First-principles data

Q: What does r2SCAN+rVV10 shifted to the HSE06 gap give for RbCuMgSe2 (Cmme)?
A: The onset of direct absorption at 1 per μm is 3.46 eV, the calculated onset above band gap is 0.16 eV, the onset of direct absorption at 10 per μm is 4.22 eV, the direct absorption at 589 nm is 0.00 per μm and the efficiency of an ideal solar cell 0.5 μm thick by direct absorption is 1.5 %.

Q: What does r2SCAN+U+rVV10 shifted to the HSE06 gap give for Na3Tl3MnBr8 (R-3m)?
A: The onset of direct absorption at 1 per μm is 4.40 eV, the calculated onset above band gap is 0.88 eV, the onset of direct absorption at 10 per μm is 4.61 eV, the direct absorption at 589 nm is 0.00 per μm and the efficiency of an ideal solar cell 0.5 μm thick by direct absorption is 0.0 %.

Task: estimate the r2SCAN+rVV10 shifted to the HSE06 gap result for difluorochloronium tetrafluoroborate (P2_1/c).
Answer: onset of direct absorption at 1 per μm 5.72 eV, calculated onset above band gap 0.07 eV, onset of direct absorption at 10 per μm 6.11 eV, direct absorption at 589 nm 0.00 per μm and efficiency of an ideal solar cell 0.5 μm thick by direct absorption 0.0 %

Task: estimate the r2SCAN+U shifted to the HSE06 gap result for CoAl3O6 (R3).
Answer: onset of direct absorption at 1 per μm 4.82 eV, calculated onset above band gap 0.06 eV, onset of direct absorption at 10 per μm 4.98 eV, direct absorption at 589 nm 0.00 per μm and efficiency of an ideal solar cell 0.5 μm thick by direct absorption 0.0 %

Task: estimate the r2SCAN shifted to the HSE06 gap result for LaH(CN2) (P21/m).
Answer: onset of direct absorption at 1 per μm 4.35 eV, calculated onset above band gap 0.22 eV, onset of direct absorption at 10 per μm 4.56 eV, direct absorption at 589 nm 0.00 per μm and efficiency of an ideal solar cell 0.5 μm thick by direct absorption 0.0 %

Task: estimate the r2SCAN+rVV10 shifted to the HSE06 gap result for C8H8N2O2S4Zn (P-1).
Answer: onset of direct absorption at 1 per μm 3.90 eV, calculated onset above band gap 0.05 eV, onset of direct absorption at 10 per μm 3.94 eV, direct absorption at 589 nm 0.00 per μm and efficiency of an ideal solar cell 0.5 μm thick by direct absorption 0.1 %

Task: estimate the r2SCAN shifted to the HSE06 gap result for bismuth indate (R-3).
Answer: onset of direct absorption at 1 per μm 3.12 eV, calculated onset above band gap 0.27 eV, onset of direct absorption at 10 per μm 4.01 eV, direct absorption at 589 nm 0.00 per μm and efficiency of an ideal solar cell 0.5 μm thick by direct absorption 3.4 %

Q: What does r2SCAN+U shifted to the HSE06 gap give for La3Ga2CrO9 (P-3m1)?
A: The onset of direct absorption at 1 per μm is 4.29 eV, the calculated onset above band gap is 0.61 eV, the onset of direct absorption at 10 per μm is 5.72 eV, the direct absorption at 589 nm is 0.00 per μm and the efficiency of an ideal solar cell 0.5 μm thick by direct absorption is 0.0 %.